According to DFT (r2SCAN), Ag at the Σ5 (310)[001] symmetric tilt grain boundary in bcc Mo (substituting for Mo 1.2 Å from the boundary plane, one solute atom per 0.78 nm²) (remark: this method missed its lab check) has an impurity segregation energy with respect to the substitutional position in bulk Mo (negative = attractive) of -0.63 eV.
At the DFT (r2SCAN) level, Ti segregated to the coincidence interface between Mo(110) and Si-terminated 3C-SiC(111) (solute replacing the most compressed Mo atom, one per 0.84 nm², 6:5 surface-cell coincidence, 19.5° rotation, strain on SiC 2.3% and 0.2%) (remark: not checked against measurements; an idealized interface, with no sites tried inside the SiC) shows an impurity segregation energy with respect to the substitutional position in bulk Mo (negative = attractive) of 0.29 eV.
According to DFT (r2SCAN), Zn at the Mo(001)/TiN(001) coincidence interface (Γ = 1/0.79 atoms/nm², 8:9 interface supercell, twisted by 45°, TiN lattice strained -0.7% and -0.7%) (remark: not checked against measurements; an idealized interface, with no sites tried inside the TiN) has a ΔE_seg for the most stable segregation site, bulk Mo substitutional reference (negative = attractive) of -1.81 eV.